Calculated properties

* β-Si₃N₄(0001) surface terminated with 6.0 F and 6.0 NH per nm², ligand transfer F* + HCl → Cl* + HF, which hands Cl to a top Si atom (originally bonded to 3 N and 1 F), periodic surface cell, 1.50 nm² in area: r2SCAN+rVV10 Cl-Si separation at the saddle point (bond formed in the reaction) 2.43 Å, H-F separation at the saddle point (bond formed in the reaction) 1.04 Å, H-Cl separation at the saddle point (bond broken in the reaction) 1.63 Å, F-Si separation at the saddle point (bond broken in the reaction) 2.13 Å, lower bound on the imaginary-mode wavenumber of the transition state 233 1/cm